Computed values

formula & space group & case & method & ionization potential [eV] \\
\hline
(010) monoclinic Ga$_{3}$AlAs$_{4}$ surface & Cm & 6.1-Å-thick slab & HSE06@PBE & 5.48 \\